First-principles data

Ti-N bond breaking by aqueous HBr etchant on surface-oxidized Ti nitride (surface cluster model Ti(OH)3-NHTi(OH)3), pathway with the new ligand coordinating to the metal first, 3 additional explicit waters, preformed etchant complex at 1 mol/L; ωB97M-V/SMD//B3LYP-D4 (remark: this method missed its lab check; includes the metal's uptake of water; the metal may hold too few waters; forms with a further bridge, which can be much lower, were left out); Gibbs free energy of the reactant complex relative to the separated reactants at 25 °C -52.2 kJ/mol; ΔG(separated reactants → intermediate) at 25 °C, with the bond still intact and a new ligand other than water on the metal -37.5 kJ/mol; ΔG of TS2 vs. separated reactants (Ti–N cleavage, 25 °C) -17.5 kJ/mol; ΔG_PC relative to isolated reactants (T = 25 °C) -74.5 kJ/mol
the aqueous cleavage of the Ge-Sn bond of GeF3-SnH3 (a cluster model of GeSn) by HF, 3 further explicit waters, etchant at 1 mol/L, associative path; ωB97M-V/SMD//B3LYP-D4 (remark: this method missed its lab check); Gibbs free energy of the reactant complex relative to the separated reactants at 25 °C 31.3 kJ/mol; relative Gibbs energy of intermediate 1 (adduct, 25 °C, separated reactants = 0) 30.5 kJ/mol; ΔG(TS2, Ge–F formation + H transfer) vs. separated reactants at 25 °C 73.7 kJ/mol; Gibbs free energy of the second intermediate (adduct) relative to the separated reactants at 25 °C 55.0 kJ/mol; relative Gibbs energy of TS3 (Ge-Sn scission, 25 °C, separated reactants = 0) 187.6 kJ/mol; relative free energy ΔG of the bond-cleaved intermediate Int3 bearing a new group on the centre at 25 °C (separated reactants taken as zero) 175.0 kJ/mol
the aqueous cleavage of the Si-O bond of Si(CH3)3-OSi(OH)3 (a cluster model of a silylated oxide or low-k film) by water (helped by F⁻), 3 further explicit waters, etchant at 1 mol/L, direct path with no adduct; r2SCAN-D4/SMD//B3LYP-D4 (remark: this method missed its lab check); Gibbs free energy of the reactant complex relative to the separated reactants at 25 °C 1.4 kJ/mol; Gibbs energy of the transition state relative to the separated reactants (Si-O forms, Si-O breaks and H transfer, 25 °C) 109.4 kJ/mol; ΔG_PC relative to isolated reactants (T = 25 °C) 12.4 kJ/mol
aqueous cleavage of the Si-H bond of Si-H at a corner of a ten-atom cage cut from silicon and capped with H, as on a (111) face (a cluster model of silicon) by water, pure water, 3 explicit water molecules added, via the associative pathway; ωB97M-V/SMD//B3LYP-D4 (remark: this method missed its lab check); Gibbs free energy of the reactant complex relative to the separated reactants at 25 °C 18.3 kJ/mol; ΔG(INT) vs. separated reactants (adduct, 25 °C) 118.6 kJ/mol; ΔG‡ of TS2 measured from the separated reactants at 25 °C (Si–H scission and 2 H transfers) 148.5 kJ/mol; ΔG_PC relative to isolated reactants (T = 25 °C) -22.2 kJ/mol
aqueous cleavage of the Si-O bond of Si(CH2SiH3)(OH)2-OSiH3 (a cluster model of a low-k film or a silane's monolayer) by water, pure water, 3 explicit water molecules added, via the associative pathway; r2SCAN-D4/SMD//B3LYP-D4 (remark: this method missed its lab check); Gibbs free energy of the reactant complex relative to the separated reactants at 25 °C 7.0 kJ/mol; ΔG(INT) vs. separated reactants (adduct, 25 °C) 87.5 kJ/mol; ΔG_PC relative to isolated reactants (T = 25 °C) 20.7 kJ/mol
cleavage of the Si–O bond in Si(CH3)(OH)2-OSiH3, a molecular model of low-k organosilicate glass, by aqueous HF + H3O⁺, microsolvated by 3 additional H2O, c(preassociated etchant) = 1 mol/L, associative path; DLPNO-CCSD(T)/CBS//B3LYP-D4 plus ωB97M-V/SMD solvation (remark: this method missed its lab check); Gibbs free energy of the reactant complex relative to the separated reactants at 25 °C 29.1 kJ/mol; Gibbs free energy of the first transition state (Si-F bond formation and 3 H transfers) relative to the separated reactants at 25 °C 71.8 kJ/mol; relative Gibbs energy of intermediate 1 (adduct, 25 °C, separated reactants = 0) 22.8 kJ/mol; relative free energy of the second transition structure (H transfer) at 25 °C, with the sum of the isolated reactants set to zero 51.6 kJ/mol; Gibbs free energy of the second intermediate (adduct) relative to the separated reactants at 25 °C 46.1 kJ/mol; ΔG_PC relative to isolated reactants (T = 25 °C) 2.8 kJ/mol
Cl⁻ attack on a WO2(OH)-OWO2OH cluster representing WO3 with W–O bond rupture in aqueous medium, pathway with the entering group first bound to the metal, at 1 M etchant with 3 more explicit waters; r2SCAN-D4/SMD//B3LYP-D4 (remark: this method missed its lab check; includes the metal's uptake of water; the metal may hold too few waters; forms with a further bridge, which can be much lower, were left out); Gibbs free energy of the reactant complex relative to the separated reactants at 25 °C -35.9 kJ/mol; Gibbs free energy change at 25 °C from the separated reactants to transition state 1 (W-Cl bond-forming step) -16.8 kJ/mol; relative free energy ΔG of IM1 at 25 °C (bond still intact, new ligand other than water at the metal centre, separated reactants taken as zero) -43.1 kJ/mol; relative free energy of the second transition structure (H transfer) at 25 °C, with the sum of the isolated reactants set to zero -15.9 kJ/mol; relative Gibbs energy ΔG of INT2 (bond uncleaved, incoming non-water group bound to the metal, 25 °C, separated reactants as zero) -12.7 kJ/mol; relative Gibbs energy of TS3 (W-O scission, 25 °C, separated reactants = 0) -5.0 kJ/mol
Si–N bond cleavage by aqueous OH⁻ in the silicon nitride cluster model Si(NH2)2F-NHSiH3, 2 additional explicit water molecules, 1 M etchant, associative mechanism; PBE0-D3(BJ)/SMD//B3LYP-D4 (remark: this method missed its lab check); Gibbs free energy of the reactant complex relative to the separated reactants at 25 °C 24.2 kJ/mol; free energy of TS1 (Si–O formation with H transfer) relative to the isolated reactants at 25 °C 53.8 kJ/mol; relative Gibbs energy of intermediate 1 (adduct, 25 °C, separated reactants = 0) -10.5 kJ/mol; relative free energy of the second transition structure (H transfer) at 25 °C, with the sum of the isolated reactants set to zero 24.4 kJ/mol; Gibbs free energy of the second intermediate (adduct) relative to the separated reactants at 25 °C 23.9 kJ/mol; G(TS3, Si-N breaking + H transfer) − G(separated reactants) at 25 °C 25.9 kJ/mol
HF-mediated Ga–N bond scission in the GaN model cluster Ga(OH)2(H2O)-NH2 in water, pathway with the entering group first bound to the metal, at 1 M etchant with 3 more explicit waters; ωB97M-V/SMD//B3LYP-D4 (remark: this method missed its lab check; includes the metal's uptake of water; the metal may hold too few waters); Gibbs free energy of the reactant complex relative to the separated reactants at 25 °C 17.8 kJ/mol; Gibbs free energy of the first transition state (Ga-F bond formation and 3 H transfers) relative to the separated reactants at 25 °C 23.6 kJ/mol; ΔG(separated reactants → intermediate) at 25 °C, with the bond still intact and a new ligand other than water on the metal -9.4 kJ/mol; ΔG of TS2 vs. separated reactants (Ga–N cleavage, 25 °C) 31.9 kJ/mol; ΔG_PC relative to isolated reactants (T = 25 °C) -12.1 kJ/mol
aqueous oxidation of the Si-Si bond of Si(OH)-Si at a corner of a ten-atom cage cut from silicon and capped with H, as on a (111) face (a cluster model of silicon) by peracetic acid, 3 additional explicit water molecules, 1 M etchant, stepwise oxidation; ωB97M-V/SMD//B3LYP-D4 (remark: this method missed its lab check); Gibbs free energy of the reactant complex relative to the separated reactants at 25 °C 16.7 kJ/mol; Gibbs free energy of the first transition state (Si-O bond formation and 2 H transfers) relative to the separated reactants at 25 °C 73.8 kJ/mol; ΔG(INT) vs. separated reactants (adduct, 25 °C) 72.6 kJ/mol; Gibbs energy at 25 °C of the 2nd TS (forming bond Si–O, breaking bonds Si–Si and O–O) minus that of the separated reactants 88.8 kJ/mol; ΔG_PC relative to isolated reactants (T = 25 °C) -486.5 kJ/mol
wet-etch step in which aqueous HF2⁻ breaks the Si-N bond of the SiCN cluster model Si(NH2)3-N(CH3)SiH3, 3 additional explicit water molecules, 1 M etchant, associative mechanism; PBE0-D3(BJ)/SMD//B3LYP-D4 (remark: this method missed its lab check); Gibbs free energy of the reactant complex relative to the separated reactants at 25 °C 13.6 kJ/mol; Gibbs free energy change at 25 °C from the separated reactants to transition state 1 (Si-F bond-forming step) 42.1 kJ/mol; relative Gibbs energy of intermediate 1 (adduct, 25 °C, separated reactants = 0) -15.8 kJ/mol; Gibbs free energy of the second intermediate (adduct) relative to the separated reactants at 25 °C 43.6 kJ/mol; ΔG(INT3, adduct) vs. separated reactants at 25 °C 5.6 kJ/mol; ΔG_TS4 relative to the sum of the isolated reactants (Si-N scission, T = 25 °C) 19.6 kJ/mol
acid-assisted Si–Cl hydrolysis of Si(OH)3-Cl in water (acid: H3O⁺), 3 additional explicit water molecules, 1 M etchant, associative mechanism; ωB97M-V/C-PCM//B3LYP-D4 (remark: this method missed its lab check; probably too high, as the hydronium must stay beside the bond); Gibbs free energy of the reactant complex relative to the separated reactants at 25 °C 33.0 kJ/mol; Gibbs free energy change at 25 °C from the separated reactants to transition state 1 (Si-O bond-forming step) 69.1 kJ/mol; ΔG(INT) vs. separated reactants (adduct, 25 °C) 70.5 kJ/mol; Gibbs free energy ΔG at 25 °C of the second transition state, in which the Si–Cl bond breaks and H is transferred, referenced to infinitely separated reactants 64.6 kJ/mol; ΔG_PC relative to isolated reactants (T = 25 °C) 39.9 kJ/mol
the aqueous cleavage of the Al-O bond of Al(OH)2(H2O)-OAl(OH)2(H2O) (a cluster model of Al2O3) by HBr, 3 further explicit waters, etchant at 1 mol/L, its parts already together, direct path with no adduct; r2SCAN-D4/SMD//B3LYP-D4 (remark: this method missed its lab check; includes the metal's uptake of water; the metal may hold too few waters; forms with a further bridge, which can be much lower, were left out); Gibbs free energy of the reactant complex relative to the separated reactants at 25 °C -36.9 kJ/mol; Gibbs free energy of the transition state (Al–Br formation, Al–O cleavage) relative to the separated reactants at 25 °C 15.6 kJ/mol; ΔG_PC relative to isolated reactants (T = 25 °C) -2.5 kJ/mol
the aqueous cleavage of the Si-O bond of Si(OSiH3)2(OH)-OH (a cluster model of SiO2) by HF2⁻, 3 further explicit waters, etchant at 1 mol/L, associative path; PBE0-D3(BJ)/SMD//B3LYP-D4 (remark: this method missed its lab check); Gibbs free energy of the reactant complex relative to the separated reactants at 25 °C 7.9 kJ/mol; Gibbs free energy change at 25 °C from the separated reactants to transition state 1 (Si-F bond-forming step) 56.1 kJ/mol; relative Gibbs energy of intermediate 1 (adduct, 25 °C, separated reactants = 0) 33.8 kJ/mol; G(TS2, 2 H transfers) − G(separated reactants) at 25 °C 42.8 kJ/mol; Gibbs free energy of the second intermediate (adduct) relative to the separated reactants at 25 °C 38.8 kJ/mol; ΔG_PC relative to isolated reactants (T = 25 °C) 12.8 kJ/mol
breaking of the silicon-silicon bond in Si(SiH3)2(OH)-SiH3 (a molecular model of silicon) by the HF2⁻ ion in water, 3 additional explicit water molecules, 1 M etchant, associative mechanism; ωB97M-V/C-PCM//B3LYP-D4 (remark: this method missed its lab check); Gibbs free energy of the reactant complex relative to the separated reactants at 25 °C 21.3 kJ/mol; Gibbs free energy change at 25 °C from the separated reactants to transition state 1 (Si-F bond-forming step) 52.6 kJ/mol; relative Gibbs energy of intermediate 1 (adduct, 25 °C, separated reactants = 0) 41.5 kJ/mol; Gibbs free energy of the second intermediate (bond cleaved, new group on the central atom) relative to the separated reactants at 25 °C 61.2 kJ/mol; G(TS3, 2 H transfers) − ΣG(isolated reactants) at 25 °C 67.9 kJ/mol; ΔG_PC relative to isolated reactants (T = 25 °C) -91.7 kJ/mol
H3PO4-mediated W–O bond scission in the WO3 model cluster WO2(OH)-OWO2OH in water, pathway with the entering group first bound to the metal, at 1 M etchant with 3 more explicit waters; PBE0-D3(BJ)/SMD//B3LYP-D4 (remark: this method missed its lab check; includes the metal's uptake of water; the metal may hold too few waters; forms with a further bridge, which can be much lower, were left out); Gibbs free energy of the reactant complex relative to the separated reactants at 25 °C -27.6 kJ/mol; Gibbs free energy change at 25 °C from the separated reactants to transition state 1 (W-O bond-forming step) -20.2 kJ/mol; relative free energy ΔG of IM1 at 25 °C (bond still intact, new ligand other than water at the metal centre, separated reactants taken as zero) -27.0 kJ/mol; Gibbs free energy of TS2 (W–O bond formation) relative to the separated reactants at 25 °C -10.4 kJ/mol; relative Gibbs energy ΔG of INT2 (bond uncleaved, incoming non-water group bound to the metal, 25 °C, separated reactants as zero) -21.2 kJ/mol; ΔG_PC relative to isolated reactants (T = 25 °C) -4.5 kJ/mol